low-cristobalite SiO2(101) carrying 4.9 single silanol (≡Si–OH) sites per nm², etch step (*O)3SiF + HF(g) + iPrOH(g) → (*O)2SiF2 + *OH + CH3(CH(CH3)(OH))(g) (HF breaking the Si-O back bond, with iPrOH as the proton's relay), 1.63 nm² cell by r2SCAN+rVV10 (remark: this method missed its lab check on barriers; a higher saddle may lie on the way; a lower path may exist) → Ea (from the adsorbed state) 1.39 eV, transition-state energy minus the sum of the isolated reactant energies -0.12 eV, energy barrier for the back reaction from the adsorbed product complex 0.60 eV